NaI (Fm-3m) (-1.5% uniaxial strain along [111]) was studied in PBE+D3, where its min. optical phonon freq. at Γ (imag. as negative) equals 124.1 1/cm. Within GGA-PBE, MgZnSSe (P3m1, #156) (biaxially strained by +3% in the (0001) plane, cell otherwise fixed) is found to have a min. optical phonon freq. at Γ (imag. as negative) of 60.00 1/cm and an average ε$_∞$ of 5.420. NiHf$_2$ (Fm$\bar{3}$m, #225) was studied in DFT-LDA, where its min. optical phonon freq. at Γ (imag. as negative) equals 154.0 1/cm. Within PET-OMAD-S (machine-learned potential), Al$_2$NP (P3m1, #156) (-2% equibiaxial strain in (11$\bar{2}$0)) is found to have a min. optical phonon freq. at Γ (imag. as negative) of 148.3 1/cm.